DFT results

When Cs2NaGaF6 in R-3m is calculated with DFT-r2SCAN, the E_f is -3.07 eV atom⁻¹. When CuCd2GaTe4 in I-42m is calculated with r2SCAN+rVV10, the E_f is -0.39 eV atom⁻¹. We ran AMSET without the carriers' screening of phonons (r2SCAN's bands fitted to HSE06's, with spin-orbit coupling) on Cu2CdSiTe2Se2 in C2 (temperature: 300, bands: hse06, carriers: holes, doping: 19) and found that its p-type Seebeck coefficient S (10¹⁹ cm⁻³, 300 K, AMSET) is 208 uV/K, its AMSET power factor S²σ at optimal hole doping at 300 K is 7.2 μW/(cm K²), its (S²σ)_max for hole doping along the highest-PF axis (AMSET, T = 300 K) is 9.3 μW/(cm K²), its ratio of the maximum p-type power factor along the best axis to the worst-axis power factor at the same carrier concentration (AMSET, 300 K) is 2.7 and its peak p-type ZT at 300 K with an assumed lattice thermal conductivity is 0.17. We ran HSE06 with spin-orbit coupling on RbCu5S3 in Pmma and found that its n-side electron DOS mass is 0.95 m_e and its calculated Eg^dir − Eg is 0.04 eV. We ran derived from displacements and Berry phases for the dielectric response (r2SCAN+U+rVV10) on Y3WO7 in Cmcm and found that its lowest polar transverse optical phonon frequency ωTO is 57 cm-1. When Sc2Fe3Al in P63/mmc is calculated with DFT-PBEsol, the maximum spin polarization of the phonon-limited current over all directions is 0.00 %, the magnitude of the mean phonon-limited current spin polarization is 0.00 % and the intrinsic (phonon-limited) resistivity along the easy transport direction at 300 K is 106.09 μΩ-cm. We ran r2SCAN+rVV10 on the potassium scandium double tungstate(10-13) surface in P-3m1 and found that its specific surface energy is 0.50 J/m². When ordered CdTe0.875S0.125 in F-43m is calculated with DFT-HSE06, the calculated band gap is 1.26 eV. When W5Si3 in I4/mcm is calculated with DFT-r2SCAN, the width of the spectral range with hyperbolic behavior is 0.00 eV, the chroma √(a*² + b*²) is 5, the L* is 77, the a* is 4, the b* is 2 and the minimum plasma energy over polarizations is 3.51 eV. We ran DFT-r2SCAN on ZnBeSi2N4 in Pc (temperature: 300) and found that its phonon thermal conductivity κph in the direction where it is highest, from the Boltzmann equation with r2SCAN at 300 K is 40.93 W/(m K), its isotopically pure average lattice thermal conductivity at 300 K (r2SCAN, BTE) is 39.16 W/(m K), its Γ_4ph/Γ_total of heat-carrying phonons at 300 K (r2SCAN, BTE) is 1.8 %, its cutoff MFP giving half of the total lattice thermal conductivity at 300 K by the BTE with the r2SCAN meta-GGA is 268.8 nm, its r2SCAN phonon thermal conductivity in the a direction at 300 K from Boltzmann transport theory is 35.20 W/(m K) and its lattice contribution to the thermal conductivity along b at 300 K (Boltzmann transport, r2SCAN meta-GGA) is 36.06 W/(m K). When Ga2BiSb in I-42d is calculated with r2SCAN+rVV10, the cutoff MFP giving half of the total lattice thermal conductivity at 300 K by the BTE with the r2SCAN meta-GGA is 318.7 nm and the Γ_4ph/Γ_total of heat-carrying phonons at 300 K (r2SCAN, BTE) is 25.8 %. When Zr2MoIn in P4/mmm is calculated with DFT-r2SCAN, the bulk modulus K is 123 GPa. We ran DFT-PBEsol on HoPdGa in Pnma (remark: 4f levels left out) and found that its calculated band gap is 0.00 eV. We ran DFT-r2SCAN on the Y4In2O(001) surface in I4/mmm and found that its E_vac − E_VBM is 3.25 eV. We ran strained cells' stresses (r2SCAN) on chalcopyrite NaPN2 in I-42d and found that its longitudinal elastic constant supplied to AMSET is 266 GPa. We ran DFT-r2SCAN on CaLaGe3 in Fmmm and found that its magnetization M is 0.00 μB per atom.